DFT results

| Formula | Space group | System | Method | Remark | Result | lab value |
|---|---|---|---|---|---|---|
| VCaSe3 | Pnma | - | r2SCAN meta-GGA | - | D(E) averaged from about 0.4 eV below to about 0.4 eV above E_F 0.487 states/eV per atom; near-E_F spin polarization 80.51 %; largest single-site spin moment (m_max) 1.618 μB | - |
| MgCu6Ge | Amm2 | - | DFT-LDA | doubtful: it includes the strain energy of another functional's geometry | formation energy from the elements -0.03 eV/atom | - |
| ordered Cd0.2Hg0.8Se0.2Te0.8 | Imm2 | - | PET-OMAD-S (machine-learned potential) | - | G_VRH 12.03 GPa; Hill-averaged Young's modulus 32.93 GPa; Voigt-Reuss-Hill Poisson ratio ν_VRH 0.369; longitudinal sound velocity v_l (polycrystalline) 2.779 km s⁻¹; aggregate shear-wave velocity V_S 1.268 km s⁻¹; θ_D from the mean sound velocity 132.1 K | - |
| SnCu2Te3 | Imm2 | +0.5% equibiaxial strain in (010) | r2SCAN meta-GGA | - | D(E) averaged from about 0.2 eV below to about 0.2 eV above E_F 0.099 states/eV per atom; elastic strain energy 0.444 meV/atom; ⟨σ_∥⟩ (tension positive) 0.488 GPa | - |
| Fe4CoPd2Ni | I4/mmm | - | DFT-LDA | - | D(E) averaged from about 0.2 eV below to about 0.2 eV above E_F 0.922 states/eV per atom; near-E_F spin polarization -29.04 %; G_VRH 94.94 GPa; Hill-averaged Young's modulus 247.9 GPa; elastic stiffness coefficient c11 384.1 GPa; elastic stiffness coefficient c12 67.24 GPa | - |
| NbC | P63/mmc | - | r2SCAN meta-GGA | - | density 7.754 g/cc; mean nearest-neighbor separation 2.229 Å; a-axis lattice constant 3.151 Å; cell length c 15.67 Å; shortest interatomic distance involving Nb 2.219 Å | NbC (B1 (rock salt), Fm-3m): density 7.78 g/cm³ |
| Al3PtFe2 | P4/mmm | uniaxially strained by +1% along [100] | SOGGA | - | D(E) averaged from about 0.2 eV below to about 0.2 eV above E_F 0.720 states/eV per atom; near-E_F spin polarization -44.89 %; largest single-site spin moment (m_max) 0.302 μB; elastic strain energy 0.405 meV/atom; uniaxial stress (tension positive) 1.089 GPa | - |
| PtTaS2Te2 | P2/m | - | r2SCAN+rVV10 | - | atomic volume 24.4 Å³ per atom | - |
| CdPbSTe | R3m | +3% biaxial (0001) strain at constant perpendicular cell length | LAK | - | computed bandgap energy 0.66 eV | - |
| Hf4Si2GeZn | P-6m2 | - | PBEsol+SOC | - | D(E) averaged from about 0.2 eV below to about 0.2 eV above E_F 0.523 states/eV per atom | - |
| ordered FeS0.25Te0.75 | P4mm | - | r2SCAN+rVV10 | - | atomic volume 21.3 Å³ per atom | - |
| ZrPbO3 | Amm2 | +1.5% shear deformation between [100] and [010] | mBJ | - | computed smallest direct gap 3.993 eV | - |